Simulation summary

crystal  system  method  remark  result
Al2SiO5-on-GaN heterostructure with (0001) substrate orientation  Ga dangling bond (backed by three N) with added F (charge 0; 0.2 Å into the GaN from the interface at the Ga face (0001) of GaN; nearest its centre are F at 0.9 Å, Ga at 0.9 Å and N at 2.1 Å) in a stack  PBEsol on HSE06 geometries  atoms' shifts narrowly missed their lab check; one small model of the interface  initial-state Ga 2p binding-energy shift caused by the defect (one atom 0.9 Å from the defect's centre) 0.35 eV; initial-state N 1s binding-energy shift caused by the defect (one atom 2.1 Å from the defect's centre) 0.19 eV; initial-state N 1s binding-energy shift caused by the defect (one atom 2.3 Å from the defect's centre) 0.20 eV; initial-state N 1s binding-energy shift caused by the defect (one atom 2.6 Å from the defect's centre) 0.25 eV; initial-state O 1s binding-energy shift caused by the defect (one atom 2.8 Å from the defect's centre) -0.19 eV; initial-state Ga 2p binding-energy shift caused by the defect (one atom 2.9 Å from the defect's centre) 0.02 eV
bare NiAl(110)  ordered monolayer of the amine C18H39N (R-NH2 → RNH2*, R = octadecyl), 3.46 molecules per nm², 2 per cell  rev-vdW-DF2  this kind of calculation missed its lab check; such changes were mostly too negative  change in work function on coating -2.47 eV